Calculated properties

| crystal | theory | remark | log10 of the high-pressure-limit unimolecular rate constant k∞ in s⁻¹ at 200 °C | log10 of the high-pressure-limit unimolecular rate constant k∞ in s⁻¹ at 300 °C | log10 of the high-pressure-limit unimolecular rate constant k∞ in s⁻¹ at 400 °C |
|---|---|---|---|---|---|
| gas-phase reaction GeH3(SiH3) → GeH2 + SiH4 | transition-state theory on ωB97M-V//PBE0-D3(BJ) | not checked against measurements; the saddle lies below the separated products | -3.2 | -0.2 | 1.8 |
| gas-phase reaction BH2(NMe2) → BH3 + MeN=CH2 | transition-state theory on r2SCAN-D4//ωB97M-V | not checked against measurements; the saddle lies below the separated products | -11.0 | -6.6 | -3.5 |
| the gas-phase reaction InH2Et → InH3 + C2H4 | transition-state theory on ωB97M(2)//PBE0-D3(BJ) | not checked against measurements | -4.1 | -1.2 | 0.9 |
| the gas-phase reaction GeCl3(NHiPr) → GeCl3(NH2) + propene | transition-state theory on r2SCAN-D4//PBE0-D3(BJ) | not checked against measurements | -14.9 | -9.9 | -6.4 |
| gas-phase reaction Ge(NEtMe)2 → GeH(NEtMe) + MeN=CHMe | transition-state theory on r2SCAN-D4//PBE0-D3(BJ) | not checked against measurements | -1.2 | 1.5 | 3.3 |
| gas-phase reaction Sn(OiPr)4 → Sn(OH)(OiPr)3 + propene | transition-state theory on PBE0-D3(BJ) | not checked against measurements | -12.2 | -7.5 | -4.2 |
| gas-phase reaction GeH3(OiPr) → GeH3(OH) + propene | transition-state theory on CCSD(T)//PBE0-D3(BJ) | not checked against measurements | -15.3 | -10.2 | -6.6 |
| gas-phase reaction Ti(MeCp)Et3 → Ti(MeCp)HEt2 + C2H4 | transition-state theory on r2SCAN-D4//PBE0-D3(BJ) | not checked against measurements | -2.8 | -0.1 | 1.9 |
| gas-phase reaction BEtCl2 → BHCl2 + C2H4 | transition-state theory on CCSD(T)//PBE0-D3(BJ) | not checked against measurements | -8.3 | -4.6 | -2.0 |
| gas-phase reaction PH2(OiPr) → PH + iPrOH | transition-state theory on ωB97M(2)//PBE0-D3(BJ) | not checked against measurements; the products need a change of spin | -15.9 | -10.7 | -7.1 |
| gas-phase reaction SeH(NEtMe) → Se + HNEtMe | transition-state theory on ωB97M(2)//PBE0-D3(BJ) | not checked against measurements; the products need a change of spin | -2.5 | 0.2 | 2.1 |
| gas-phase reaction Sn(iPr)(NMe2)3 → SnH(NMe2)3 + propene | transition-state theory on PBE0-D3(BJ) | not checked against measurements | -19.4 | -13.6 | -9.5 |